Computed values

The reaction SnH3* + H* → SnH2* + H2(g) (elimination from an adsorbed fragment; the group's H leaves with the other site's H) at two bonded surface atoms (Ge-SnH3 and Ge-H) on otherwise passivated Si(110):H surface (A_cell = 1.25 nm²) was studied in transition-state theory on RPBE//r2SCAN+rVV10 (remark: not checked against measurements), where its log10 of the rate constant of crossing the barrier in s⁻¹ (400 °C) equals 3.1, its log10 of the rate constant of crossing the barrier in s⁻¹ (600 °C) equals 5.4, its log10 of the rate constant of crossing the barrier in s⁻¹ (800 °C) equals 6.8 and its log10 of the rate constant of crossing the barrier in s⁻¹ (1000 °C) equals 7.8.